Calculated properties

Q: What does GFN1-xTB (tight binding) give for BiTe$_{3}$ (space group No. 160)?
A: The volume is 27.8 Å³/atom.